{"formula": "Au2Cu2SnSb", "sg": "I4mm, #107", "xc": "SevenNet-l3i5 (machine-learned potential)", "lowest optical phonon frequency at Γ (imaginary shown as negative) [cm⁻¹]": 25.42}